Calculated properties

Within GGA-PBEsol, ordered Cs0.5K0.5MgSb0.25As0.75 (space group #107) (+1.5% biaxial strain in the (001) plane) is found to have a volume per atom of 30.5 Å^3/atom. Within HSE, MoTaC2 (space group #194) (on the lattice of MoVC2) is found to have a calculated band gap Eg of 0.00 eV.